First-principles data

Formula; Space group; Case; Functional; Remark; WF [eV]; observed
Co3 Cu1 Ni3 (101̄0); P6₃/m; 11.3-Å-thick slab; HSE06; doubtful: the cells may be in different spin or electronic states, so their differences needn't come from the stated change; 4.4; -
In1 Ni2 Y1 (112̄0); R3̄m; 4.4-Å-thick slab; HLE17; -; 3.3; -
Ag5 Al3 (112̄0); R3m; 5.8-Å-thick slab; HISS; -; 4.0; -
Au1 In1 Zr1 (110); F4̄3m; 11.3-Å-thick slab; r2SCAN+SOC; -; 4.1; -
Ag5 Al1 (010); Cmmm; 12.1-Å-thick slab; HISS; -; 4.1; -
Bi1 Te1 Y2 (112̄0); R3̄m; 6.6-Å-thick slab; AM05; -; 3.2; -
Gd1 La2 O3 (101̄0); P3̄m1; 6.1-Å-thick slab; PBEsol; -; 3.0; -
In3Te; P4/mmm; (110) surface, 13.9 Å film; PBEsol; -; 4.1; -
N2 P1 U2 (101̄1); P3̄m1; 5.8-Å-thick slab; PBEsol; -; 2.3; -
NbRuP; Pnma; (001) surface, 3.6 Å film; r2SCAN; -; 4.1; -
Al1 Cu4; -; (110) film, parent-cubic {210} orientation, thickness of about 12 Å, with replacement of the outermost copper by iridium; HISS; -; 4.7; -
Pt4 Ta3; -; (110) film, ~7 Å thick, outermost Ta replaced by Ti; PBEsol; -; 4.8; -
Sb1 Ti3 (101); I4/mcm; 4.6-Å-thick slab; LDA; -; 3.6; -
Al1 Os1 (110); Pm3̄m; 6.4-Å-thick slab; HSE06; -; 4.8; -
Al1 Ba1 Sn1 Zn2 (100); I4mm; 11.5-Å-thick slab; r2SCAN; -; 3.5; -
TiNb4Mo5; P4/mmm; (110) surface, 9.0 Å film; r2SCAN; -; 4.5; -
Ag1 Au1 Sr1 (110); Pnma; 6.0-Å-thick slab; PBEsol; -; 3.5; -
Ir3ZnGa2; P4/mmm; (110) surface, 4.3 Å film; PBEsol; -; 5.0; -
W; Pm-3n; (110) surface, 4.4 Å film; r2SCAN; -; 4.6; W (Im-3m): work function = 5.25 eV ((110) face, clean surface before Cs exposure)
Gd1 O4 Sr2 (100); Pbam; 6.1-Å-thick slab; PBEsol; -; 4.7; -
Sc2 Se1; -; (100) film, ~7 Å thick, outermost Sc replaced by In; HSE06; doubtful; 4.4; -
Ag4 Hf1 Mg5 (110); P4/mmm; 4.5-Å-thick slab; PBEsol; -; 3.7; -
Cr4 V1 W3 (110); P4/mmm; 4.2-Å-thick slab; r2SCAN; -; 4.7; -
Ga2 Rh2 Y1 (100); P4/nmm; 6.3-Å-thick slab; HISS; -; 4.3; -